Computed values

Q: What does r2SCAN+rVV10 give for ZnBe$_3$Te$_4$ [P$\bar{4}$3m, #215]?
A: The elongation of the equilibrium morphology is 1, the equilibrium crystal shape (ECS) flatness is 1, the area fraction of the dominant facet family in the Wulff shape is 100 %, the weighted surface energy of the Wulff shape is 0.53 J/m2, the formation energy ΔE$_f$ for a 5 nm crystallite is -0.359 eV/atom and the sphericity of the Wulff shape is 0.90.

Task: estimate the r2SCAN meta-GGA result for thortveitite (scandium pyrosilicate).
Answer: elongation of the equilibrium morphology 1.12, equilibrium crystal shape (ECS) flatness 1.34, area fraction of the dominant facet family in the Wulff shape 46 %, weighted surface energy of the Wulff shape 1.20 J/m2, formation energy ΔE$_f$ for a 5 nm crystallite -3.325 eV/atom and sphericity of the Wulff shape 0.89

Q: What does r2SCAN meta-GGA give for Zr$_{10}$ON$_{10}$ [P3, #143] (remark: with most of the surface rearranged)?
A: The elongation of the equilibrium morphology is 1, the equilibrium crystal shape (ECS) flatness is 2.37, the area fraction of the dominant facet family in the Wulff shape is 51 %, the weighted surface energy of the Wulff shape is 1.40 J/m2, the formation energy ΔE$_f$ for a 5 nm crystallite is -1.851 eV/atom and the sphericity of the Wulff shape is 0.81.

Task: estimate the r2SCAN meta-GGA result for CsMg$_2$(BF$_4$)$_5$ [C2/m, #12].
Answer: elongation of the equilibrium morphology 1.85, equilibrium crystal shape (ECS) flatness 2.22, area fraction of the dominant facet family in the Wulff shape 51 %, weighted surface energy of the Wulff shape 0.15 J/m2, formation energy ΔE$_f$ for a 5 nm crystallite -3.258 eV/atom and sphericity of the Wulff shape 0.69

Task: estimate the r2SCAN+rVV10 result for Na2Zn7Sn2As8 [Pm].
Answer: elongation of the equilibrium morphology 1.06, equilibrium crystal shape (ECS) flatness 1.25, area fraction of the dominant facet family in the Wulff shape 30 %, weighted surface energy of the Wulff shape 0.63 J/m2, formation energy ΔE$_f$ for a 5 nm crystallite -0.162 eV/atom and sphericity of the Wulff shape 0.91

Task: estimate the r2SCAN meta-GGA result for BaSrTi$_2$O$_6$ (BST 50/50) [P4/mmm, #123] (remark: with most of the surface rearranged).
Answer: elongation of the equilibrium morphology 1.09, equilibrium crystal shape (ECS) flatness 1, area fraction of the dominant facet family in the Wulff shape 66 %, weighted surface energy of the Wulff shape 1.11 J/m2, formation energy ΔE$_f$ for a 5 nm crystallite -3.317 eV/atom and sphericity of the Wulff shape 0.95

Task: estimate the r2SCAN meta-GGA result for Magnéli phase V$_5$O$_9$.
Answer: elongation of the equilibrium morphology 1.28, equilibrium crystal shape (ECS) flatness 1.04, area fraction of the dominant facet family in the Wulff shape 25 %, weighted surface energy of the Wulff shape 1.10 J/m2, formation energy ΔE$_f$ for a 5 nm crystallite -2.579 eV/atom and sphericity of the Wulff shape 0.91

Q: What does r2SCAN+rVV10 give for CuGaTeSe [I2$_1$2$_1$2$_1$, #24]?
A: The elongation of the equilibrium morphology is 1.11, the equilibrium crystal shape (ECS) flatness is 1.04, the area fraction of the dominant facet family in the Wulff shape is 30 %, the weighted surface energy of the Wulff shape is 0.53 J/m2, the formation energy ΔE$_f$ for a 5 nm crystallite is -0.313 eV/atom and the sphericity of the Wulff shape is 0.93.

Q: What does r2SCAN meta-GGA give for Hf$_{10}$Ge$_4$Si$_8$SbTe [Pmmn, #59]?
A: The elongation of the equilibrium morphology is 1, the equilibrium crystal shape (ECS) flatness is 23.88, the area fraction of the dominant facet family in the Wulff shape is 92 % and the sphericity of the Wulff shape is 0.27.

Q: What does r2SCAN meta-GGA give for Sc5Si3 [P63/mcm]?
A: The elongation of the equilibrium morphology is 1, the equilibrium crystal shape (ECS) flatness is 1.24, the area fraction of the dominant facet family in the Wulff shape is 27 %, the weighted surface energy of the Wulff shape is 1.56 J/m2, the formation energy ΔE$_f$ for a 5 nm crystallite is -0.572 eV/atom and the sphericity of the Wulff shape is 0.97.

Task: estimate the r2SCAN meta-GGA result for Ti$_8$O$_{15}$ [C2/m, #12].
Answer: elongation of the equilibrium morphology 1.18, equilibrium crystal shape (ECS) flatness 1.03, area fraction of the dominant facet family in the Wulff shape 40 %, weighted surface energy of the Wulff shape 0.82 J/m2, formation energy ΔE$_f$ for a 5 nm crystallite -3.213 eV/atom and sphericity of the Wulff shape 0.88

Task: estimate the r2SCAN meta-GGA result for AcRh [Cmcm].
Answer: elongation of the equilibrium morphology 1.04, equilibrium crystal shape (ECS) flatness 1.4, area fraction of the dominant facet family in the Wulff shape 46 %, weighted surface energy of the Wulff shape 0.82 J/m2, formation energy ΔE$_f$ for a 5 nm crystallite -0.515 eV/atom and sphericity of the Wulff shape 0.89